We ran r2SCAN on an In atom (bonded to 5 O; to 6 O without the defect; 2.56 Å from the defect) at an O vacancy holding two H (charge +2; as one H on metal and a hydroxyl; the missing O was bonded to 2 In, 1 Ga and 1 Zn; nearest metals Ga at 1.9 Å, In at 2.2 Å, In at 2.6 Å, Zn at 2.6 Å and Zn at 3.5 Å) in low-density amorphous InGaZnO₄ (4.75 g/cm³) (remark: not checked against measurements; a learned potential made the glass; without the cell's charged background, about 0.2 eV higher per unit of positive charge; with the core hole its sign may differ) and found that its initial-state contribution to the In 1s binding energy shift from the average over In atoms in the defect-free film is 0.83 eV and its initial-state indium 1s core-electron binding energy minus that of the same atom without the defect is 1.01 eV.